Simulation summary

We ran HSE on a (11-20)-oriented film of germanium monotelluride (GeTe) (thickness ≈ 8 Å, Pb substituted for the outermost Ge) and found that its IP is 4.50 eV. When the neutral C vacancy in hexagonal AlScCO (P6_3mc, no. 186) (pure-element reservoirs, 32-atom supercell) is calculated with MACE-MPA-0 (machine-learned potential), the defect formation energy is 2.18 eV. When a (110)-oriented surface of double perovskite OsCaBa2O6 (6.0 Å thick film) is calculated with GGA-PBE, the IP is 3.18 eV. We ran BLYP on a (10-10)-oriented surface of aluminium nitride (AlN) (10.8 Å thick film) and found that its calculated energy band gap is 2.83 eV. In the lab, bulk AlN (hexagonal, P63mc) shows a band gap of 6.3 eV. We ran GGA-PBE on triclinic Ga4Ag4S6TeSe (P1, no. 1) and found that its volume is 23.6 Å³ per atom. We ran GGA-PBEsol on a (100)-oriented surface of orthorhombic NiPtGeSi (Pmn2_1, no. 31) (5.3 Å thick film) and found that its γ_surf is 1.63 J m-2. When a (11-20)-oriented surface of 2H-gallium(III) arsenide (6.0 Å thick film) is calculated with PBE+D4, the EA is 4.44 eV. In the lab, GaAs (F-43m) shows an electron affinity of 4.06 eV (single crystal, n-type, net donors 1e16 cm-3). When a sheet of HfZrPtS6 is calculated with GGA-PBE, the mean NN distance is 2.468 angstrom, the z_max − z_min of the atomic positions is 2.904 angstrom, the unit-cell parameter a is 6.181 angstrom, the mean separation ⟨d⟩ between platinum and its 6 closest neighbors is 2.441 angstrom and the mean separation ⟨d⟩ between zirconium and its 6 closest neighbors is 2.575 angstrom. We ran RPBE+D3 on a sheet of MgCdCl2Br2 (Cm) (2 layers) (remark: doubtful) and found that its IP is 7.17 eV. We ran PET-MAD-S 1.6+D3(BJ) (machine-learned potential) on Sb4Se3TeS2 (Cm) and found that its volume is 27.2 Å³ per atom. We ran GGA-PBE on rhombohedral ordered GeTe0.25Se0.75 (R3m, no. 160) and found that its average electron effective mass is 0.32 m0. We ran PBE+D3(BJ) on the neutral Ga vacancy in tetragonal GaIn2As3 (I-4m2, no. 119) (pure-element reservoirs, 30-atom supercell) (remark: doubtful: it includes the strain energy of another functional's geometry) and found that its defect formation energy is 3.17 eV.